DFT results

W4Ge3 [P63/mmc] | r2SCAN meta-GGA | formation enthalpy: 0.34 eV atom⁻¹
IrNbAlTe5 [#2] | r²SCAN+rVV10 | formation enthalpy: -0.29 eV atom⁻¹
YFe2OsB2 [P6422] | r2SCAN meta-GGA | formation enthalpy: -0.34 eV atom⁻¹
Ni2ZnAs2 [I4/mmm] | r²SCAN+rVV10 | formation enthalpy: -0.14 eV atom⁻¹
ordered Sn0.5Ge0.5O2 [#60] | r²SCAN+rVV10 | formation enthalpy: -1.86 eV atom⁻¹
ordered GeSe0.5S0.5 [#11] | r²SCAN+rVV10 | formation enthalpy: -0.24 eV atom⁻¹
Ga2Sn2O5 [C2] | r²SCAN+rVV10 | formation enthalpy: -1.68 eV atom⁻¹
ZrScSrN3 [#186] | r2SCAN meta-GGA | formation enthalpy: -1.72 eV atom⁻¹
SbSe3 [I4/mmm] | r²SCAN+rVV10 | formation enthalpy: 0.00 eV atom⁻¹
Ag2Ir2O5 [P21/c] | r2SCAN meta-GGA | formation enthalpy: -0.61 eV atom⁻¹
CoF2 [#61] | r²SCAN+U | formation enthalpy: -2.32 eV atom⁻¹ [lab value: CoF2 (tetragonal, P42/mnm): formation enthalpy = -671.5 kJ/mol, or -2.32 eV/atom (298 K)]
CrTiGe [#129] | r2SCAN meta-GGA | formation enthalpy: -0.46 eV atom⁻¹
TiFe2 [P63/mmc] | r2SCAN meta-GGA | formation enthalpy: -0.21 eV atom⁻¹ [lab value: TiFe2 (hexagonal, P63/mmc): formation enthalpy = -87.4 kJ/mol (298 K)]
NiAg2Cl6 [#12] | r²SCAN+U | formation enthalpy: -0.66 eV atom⁻¹
Ni2SrAs2 [#139] | r2SCAN meta-GGA | formation enthalpy: -0.73 eV atom⁻¹
RuScAg2O5 [#2] | r2SCAN meta-GGA | formation enthalpy: -1.50 eV atom⁻¹
MoMn2MgO6 [#1] | r²SCAN+U | formation enthalpy: -2.21 eV atom⁻¹
Co2GeO4 [#122] | r2SCAN meta-GGA | formation enthalpy: -1.41 eV atom⁻¹
Ti3Te7 [#147] | r²SCAN+rVV10 | formation enthalpy: -0.67 eV atom⁻¹
ZnCo2Ti5C5 [#123] | r2SCAN meta-GGA | formation enthalpy: -0.70 eV atom⁻¹
Ga5BiP4 [Pmn21] | r²SCAN+rVV10 | formation enthalpy: -0.38 eV atom⁻¹
SnMn6Nb2Ti3 [#164] | r2SCAN meta-GGA | formation enthalpy: -0.07 eV atom⁻¹
ordered Na0.5Li0.5TiHF6 [#15] | r2SCAN meta-GGA | formation enthalpy: -3.14 eV atom⁻¹
K2Na3B3 [P-3m1] | r2SCAN meta-GGA | formation enthalpy: 0.24 eV atom⁻¹
Zn5O4 [R-3m] | r2SCAN meta-GGA | formation enthalpy: -1.30 eV atom⁻¹
PdNiSi [#129] | r2SCAN meta-GGA | formation enthalpy: -0.65 eV atom⁻¹
WVN3 [#18] | r2SCAN meta-GGA | formation enthalpy: -0.59 eV atom⁻¹
MnF2 [R-3m] | r²SCAN+U | formation enthalpy: -2.86 eV atom⁻¹ [lab value: MnF2 (P42/mnm): formation enthalpy = -190 kcal/mol (298 K)]
LuCuCo2O4 [P-3m1] | r²SCAN+U | formation enthalpy: -1.95 eV atom⁻¹
Al2Au5SrAs [#51] | r2SCAN meta-GGA | formation enthalpy: -0.53 eV atom⁻¹
GaFeGe2 [#139] | r2SCAN meta-GGA | formation enthalpy: 0.10 eV atom⁻¹
Cu2As2O7 [#15] | r²SCAN+U | formation enthalpy: -1.21 eV atom⁻¹